DFT results

crystal & space group & method & net spin moment [μ_B/atom] \\
\hline
Zn2SnGeN4 & Pmn21, No. 31 & r2SCAN & 0.00 \\
Th5As6Br2 & C2, No. 5 & r2SCAN+rVV10 & 0.00 \\
matlockite-type BaHBr & - & PBE & 0.00 \\
LiCa4B3N6 & Im-3m & PBE & 0.00 \\
KSrI3 & Cmcm, No. 63 & r2SCAN+rVV10 & 0.00 \\
U2Ir2SnGe3 & Immm & PBE & 0.00 \\
CdTiGeO5 & C2/c, No. 15 & r2SCAN & 0.00 \\
CaMnF4 & Cmc21, No. 36 & PBE & 0.00 \\
Cs2Cu2TiTe4 & P42/mcm, No. 132 & PBE & 0.00 \\
RbYSe2 & R-3m & r2SCAN & 0.00 \\
Cs5Cd2Tl11 & Amm2, No. 38 & r2SCAN+rVV10 & 0.00 \\
Li10Mn2O7 & C2 & PBE & 0.53 \\